Computed values

crystal & space group & method & bulk modulus B_0 [GPa] \\
\hline
ordered LaZr0.75Ti0.25Si & I-42m, No. 121 & PET-OMAD-S (machine-learned potential) & 70 \\
LaV6Sn6 & P6/mmm, No. 191 & SevenNet-l3i5 (machine-learned potential) & 122 \\
SrIr2In2 & I4/mmm & GGA-PBEsol & 109 \\
Zr3Sc3Sn2 & Fmmm & r²SCAN & 86 \\
TaMoSi & P-62m, No. 189 & PET-OMat-S (machine-learned potential) & 217 \\
LiLuSe2 & R-3m, No. 166 & HISS & 47 \\
SrCd6Zn4 & P-6m2, No. 187 & GGA-PBEsol & 61 \\
WPt2Cu & P4/mmm, No. 123 & GGA-PBEsol & 260 \\
Y2Cu2O5 & C2/m & MACE-MPA-0 (machine-learned potential) & 132 \\
K2AsOF5 & I4mm & HSE & 20 \\
Ta4NbW5 & P4/mmm & GGA-PBEsol & 261 \\
La2NiAgZn & P21/m & HSE & 52 \\
Mg4RhNi & P4/mmm, No. 123 & PET-OMat-S (machine-learned potential) & 61 \\
Sc3Ni3Li2ZnAl3 & Imm2 & GGA-PBEsol & 103 \\
Zn5Cd3Hg2Se2Te8 & Pm & Stillinger-Weber (force field) & 51 \\
Ni8Cu & I4/mmm & PET-OMat-S (machine-learned potential) & 199 \\